DFT results

rhombohedral CdZn3Se2Te2 (R3m), uniaxial strain ε = +1.5% along [11-20]
functional: DFT-HSE06
computed lowest direct band-gap energy E_dir: 0.856 eV
energy difference ΔE with respect to the unstrained lattice: 1.116 meV atom⁻¹
uniaxial stress (tension positive): 0.861 GPa

SrMg2F6 (P-31m)
functional: vdW-DF3-opt2
lowest Γ-point phonon frequency excluding acoustic modes (imaginary reported as negative): 104.6 cm-1

LaAl (Pm-3m)
functional: DFT (LDA)
enthalpy of formation: -0.3 eV per atom

tetragonal RbAgGe2 (P4/mmm)
functional: DFT-r2SCAN
remark: doubtful
static dielectric constant κ: 6